Calculated properties

PET-OMAD-S (machine-learned potential) gives a two-dimensional structure of Hf₂S₅SeZr a ΔE_mix vs. isostructural 2D Hf₂ZrSe₆ and 2D Hf₂ZrS₆ of 0.787 meV atom⁻¹.